Simulation summary

compound; space group; system; functional; result
hexagonal La2Rh3Ge; No. 194; Al on the Ge site, on 1 of 6 sublattice sites; DFT-r2SCAN; "a 5.697 Å; cell parameter along the c axis 8.128 Å; average distance from the dopant site to its 6 nearest neighbors 2.608 Å; change in average atomic volume 0.120 %"
antiferroelectric sodium cyanide; No. 59; P on the N site, on 1 of 16 sublattice sites; DFT-r2SCAN; "a 3.681 Å; unit-cell parameter b 5.477 Å; cell parameter along the c axis 4.836 Å; mean nearest-neighbor distance d_NN of the dopant site 1.580 Å; change in average atomic volume 3.295 %"
monoclinic Hf2ZrVSe8; No. 10; -; rVV10; "a 6.467 Å; unit-cell parameter b 3.726 Å; cell parameter along the c axis 12.26 Å"
monoclinic Zn2V3MnO8; No. 12; -; DFT-PBEsol; "a 10.10 Å; unit-cell parameter b 5.799 Å; cell parameter along the c axis 5.977 Å"
tetragonal TiNbMoGa; No. 99; -; DFT-r2SCAN; "a 3.276 Å; cell parameter along the c axis 6.018 Å"
Mo5Ge3; C2/c; -; DFT-r2SCAN; "a 11.03 Å; unit-cell parameter b 9.847 Å; cell parameter along the c axis 4.959 Å"
L12 VCo3; -; Ru on the vanadium site, on 1 of 8 sublattice sites; DFT-r2SCAN; "a 3.482 Å; average distance from the dopant site to its 12 nearest neighbors 2.460 Å; change in average atomic volume 0.552 %"
monoclinic Na2US3; No. 12; -; DFT-PBEsol; "a 6.854 Å; unit-cell parameter b 11.86 Å; cell parameter along the c axis 6.947 Å; density ρ 4.736 g/cc; average nearest-neighbour interatomic distance 2.724 Å; β angle of the conventional unit cell 109.3 degrees"
chalcopyrite silver indium diselenide; -; Na on the Ag site, on 1 of 8 sublattice sites; DFT-r2SCAN; "a 6.197 Å; cell parameter along the c axis 11.82 Å; average distance from the dopant site to its 4 nearest neighbors 2.773 Å; change in average atomic volume 1.002 %"
YSi3; I4/mmm; -; DFT-r2SCAN; "a 7.212 Å; cell parameter along the c axis 10.87 Å"
tetragonal Y2ScAs2; No. 127; Sb on the As site, on 1 of 12 sublattice sites; DFT-r2SCAN; "a 7.587 Å; cell parameter along the c axis 4.009 Å; average distance from the dopant site to its 9 nearest neighbors 3.073 Å; change in average atomic volume 1.488 %"
tetragonal Ti2CrAg; No. 123; -; DFT-r2SCAN; "a 3.056 Å; cell parameter along the c axis 6.613 Å; density ρ 6.872 g/cc; average nearest-neighbour interatomic distance 2.652 Å; minimum interatomic distance 2.576 Å"
PtSeTe; C2/m; -; r²SCAN+D3(BJ); "a 12.50 Å; unit-cell parameter b 3.891 Å; cell parameter along the c axis 12.42 Å"
tetragonal Y2ZrP3; No. 139; -; DFT-r2SCAN; "a 3.919 Å; cell parameter along the c axis 16.57 Å; density ρ 4.723 g/cc; average nearest-neighbour interatomic distance 2.718 Å; minimum interatomic distance 2.677 Å"
Cd7Se6Te; R3m; Bi substituting for Cd (site 5 of 7), 1 in 21; DFT-r2SCAN; "a 4.406 Å; cell parameter along the c axis 75.39 Å; average distance from the dopant site to its 4 nearest neighbors 2.913 Å; change in average atomic volume 1.355 %"
orthorhombic Ba2Au5As3; No. 21; -; DFT-PBEsol; "a 6.944 Å; unit-cell parameter b 6.961 Å; cell parameter along the c axis 9.620 Å"